Calculations on CFO$_{3}$Rb$_{3}$ (#167) with HSE06 yield a calculated band gap of 5.39 eV.
With r2SCAN+U, we obtain for Nb$_{2}$NiO$_{10}$Te$_{2}$ (#2) a CBM effective mass of 1.50 m_0.
Calculations on Ag$_{5}$GaSn (#15) with r2SCAN yield a ρλ product along the least favorable axis of 18.5 ×10⁻¹⁶ Ω m².
Calculations on Cl$_{6}$KVY (#163) with r2SCAN+U+rVV10 yield an electron effective mass in the ab plane of 4.2 m_0 and an effective electron mass in the c direction of 21 m_0.